Simulation summary

When As1 In1 Ru1 [No. 189] is calculated with optB88-vdW, the theoretical band gap is 0.00 eV.
We ran optB86b-vdW on Al1 As1 Ga6 Sb6 [No. 44] (+1% uniaxial strain along [100]) (remark: doubtful: the gap is so narrow that the bands may be crossed or inverted) and found that its theoretical band gap is 0.07 eV.
We ran GLLB-SC on 3R delafossite YCuO2 and found that its theoretical band gap is 4.92 eV. As measured, YCuO2 (phase not stated) has an optical gap of 3.5 eV.
We ran PBEsol on B1 Ga2 N5 Y2 [No. 44] and found that its electron effective mass is 0.23 m_e.
We ran SevenNet-0 (machine-learned potential) on Ge2 Ni1 Pt1 Si2 [No. 166] and found that its bulk modulus is 127 GPa.
When Li1 Se2 Zr1 [No. 164] (+0.75% uniaxial strain along [0001]) is calculated with r2SCAN+SOC, the volume is 20.3 Å³/atom.
We ran HSE06 on Cd1 Se2 Te3 Zn4 [No. 160] (+2% uniaxial strain along [1-100]) and found that its theoretical smallest direct gap is 1.060 eV, its energy relative to the unstrained cell is 2.070 meV/atom and its uniaxial stress, positive in tension is 1.198 GPa.
When Pd4 Se1 [No. 114] (-3% biaxial strain in the (001) plane, other dimensions held) is calculated with r2SCAN+SOC, the density of states within about 0.2 eV of the Fermi level is 0.424 states/eV per atom, the energy relative to the unstrained cell is 31.72 meV/atom and the mean in-plane stress, positive in tension is -11.62 GPa.
We ran vdW-DF-cx on K2RbBiF6 [R3] (remark: doubtful) and found that its hole mass (harmonic mean over directions) is 6.475 m_e.
We ran HSE12s+SOC on 9R-BaRuO3 [No. 166] (+0.8% uniaxial strain along [0001]) and found that its energy relative to the unstrained cell is 0.593 meV/atom and its uniaxial stress, positive in tension is 1.775 GPa.
We ran HSE06 on Ge1 Li2 S1 Se3 Th1 [No. 6] and found that its formation energy is -1.31 eV/atom.
We ran PET-MAD-S 1.6 (machine-learned potential) on Al1 Au1 Ti1 [No. 216] and found that its formation energy is -0.45 eV/atom.
We ran r2SCAN+D3(BJ) on Ag1 F6 Rb2 Rh1 [No. 225] and found that its mean electronic relative permittivity is 3.206, its long-wavelength refractive index (mean over directions) is 1.790 and its birefringence (extraordinary less ordinary index) is 0.000.
We ran HSE06 on N1 Nb2 [No. 166] (remark: without LO-TO splitting) and found that its highest zone-center phonon is 546 cm-1.
When As4 Ga1 In4 Sb1 [No. 119] (+1.5% biaxial strain in the (001) plane) is calculated with r2SCAN, the lowest optical phonon at the zone centre (negative if imaginary) is 38.47 cm⁻¹.
When Hg1 Mg1 S4 Zn2 [No. 121] is calculated with r2SCAN, the hole mass (harmonic mean over directions) is 0.463 m_e.